{"compound": "tetragonal CaZnAsN", "space_group": "P4/nmm, #129", "method": "HSE03", "calculated VBM–CBM gap [eV]": 0.0}
{"compound": "orthorhombic Y2AgSn", "space_group": "Amm2, #38", "method": "LDA", "ΔEf [eV atom⁻¹]": -0.6}